DFT results

formula, symmetry, system, method, remark, "basal-plane diffusion activation energy Q, E_f + Em, stoichiometric composition at 300 °C [eV]", "defect formation energy plus migration barrier along the c axis, stoichiometric crystal at 300 °C [eV]"
moly disilicide, "I4/mmm, no. 139", V_Mo-V_Si divacancy, r2SCAN, this method missed its lab check on diffusion in compounds; a lower path may exist; uses lower magnetic states in which it wasn't relaxed; may not be converged with the cell's size, 8.11, 8.90